monoclinic In2GaSb3 [Cc] by r2SCAN meta-GGA => mean interatomic distance between indium and its 4 nearest neighbouring atoms 2.831 Å
monoclinic In2ScAlN4 [Cm] by DFT (PBE) => mean interatomic distance between indium and its 4 nearest neighbouring atoms 2.161 Å
orthorhombic In5GaAl2P6Sb2 [Fmm2] by r2SCAN meta-GGA => mean interatomic distance between indium and its 4 nearest neighbouring atoms 2.624 Å
monoclinic InAl3As4 [Cc] by DFT (PBEsol) => mean interatomic distance between indium and its 4 nearest neighbouring atoms 2.605 Å
monoclinic Cd2InGa3S8 [C2] by r2SCAN meta-GGA => mean interatomic distance between indium and its 4 nearest neighbouring atoms 2.512 Å, mean interatomic distance between gallium and its 4 nearest neighbouring atoms 2.300 Å
monoclinic In3AlN4 [Cm] by DFT (PBE) => mean interatomic distance between indium and its 4 nearest neighbouring atoms 2.166 Å
InGaAl4As6 [C222] by DFT (PBEsol) => mean interatomic distance between indium and its 4 nearest neighbouring atoms 2.605 Å
In4Ga3AlN8 [Pm] by DFT (PBE) => mean interatomic distance between indium and its 4 nearest neighbouring atoms 2.152 Å
monoclinic Al4InAs3Sb2 [Cm] by DFT (PBEsol) => mean interatomic distance between indium and its 4 nearest neighbouring atoms 2.640 Å, mean interatomic distance between aluminum and its 4 nearest neighbouring atoms 2.561 Å
monoclinic In3Ga5P6AsSb [Cm] by DFT (PBE) => mean interatomic distance between indium and its 4 nearest neighbouring atoms 2.580 Å, mean interatomic distance between gallium and its 4 nearest neighbouring atoms 2.472 Å
triclinic Al5InP3As3 [P1] by DFT (PBE) => mean interatomic distance between indium and its 4 nearest neighbouring atoms 2.590 Å
monoclinic In6P2As3Sb [Cm] by r2SCAN meta-GGA => mean interatomic distance between indium and its 4 nearest neighbouring atoms 2.650 Å
monoclinic In3GaP3As [Cm] by DFT (PBE) => mean interatomic distance between indium and its 4 nearest neighbouring atoms 2.596 Å
InGa2AlP4 [C2] by DFT (PBEsol) => mean interatomic distance between indium and its 4 nearest neighbouring atoms 2.515 Å, mean interatomic distance between gallium and its 4 nearest neighbouring atoms 2.366 Å
monoclinic Al2In2GaAs2Sb3 [Pm] by r2SCAN meta-GGA => mean interatomic distance between indium and its 4 nearest neighbouring atoms 2.726 Å, mean interatomic distance between aluminum and its 4 nearest neighbouring atoms 2.590 Å
monoclinic AlIn3PAs2Sb [Pm] by DFT (PBE) => mean interatomic distance between indium and its 4 nearest neighbouring atoms 2.696 Å, mean interatomic distance between aluminum and its 4 nearest neighbouring atoms 2.541 Å
monoclinic Hg2AlIn3Se8 [C2] by DFT (PBEsol) => mean interatomic distance between indium and its 4 nearest neighbouring atoms 2.605 Å, mean interatomic distance between aluminum and its 4 nearest neighbouring atoms 2.418 Å
monoclinic Al4In2P2As3Sb [Cm] by r2SCAN meta-GGA => mean interatomic distance between indium and its 4 nearest neighbouring atoms 2.604 Å, mean interatomic distance between aluminum and its 4 nearest neighbouring atoms 2.489 Å
orthorhombic Lu3Pt3InSn2 [Amm2] by r2SCAN meta-GGA => mean interatomic distance between indium and its 4 nearest neighbouring atoms 2.803 Å
monoclinic Al7InP3As2Sb3 [Pm] by r2SCAN meta-GGA => mean interatomic distance between indium and its 4 nearest neighbouring atoms 2.637 Å, mean interatomic distance between aluminum and its 4 nearest neighbouring atoms 2.517 Å
YInScAlN4 [Cm] by DFT (PBE) => mean interatomic distance between indium and its 4 nearest neighbouring atoms 2.178 Å, mean interatomic distance between yttrium and its 4 nearest neighbouring atoms 2.216 Å
Al5InP2As3Sb [P1] by r2SCAN meta-GGA => mean interatomic distance between indium and its 4 nearest neighbouring atoms 2.619 Å
monoclinic InGaAl2O6 [Pm] by DFT (PBEsol) => mean interatomic distance between indium and its 4 nearest neighbouring atoms 2.050 Å
monoclinic In2Al2P3As [Pm] by DFT (PBEsol) => mean interatomic distance between indium and its 4 nearest neighbouring atoms 2.531 Å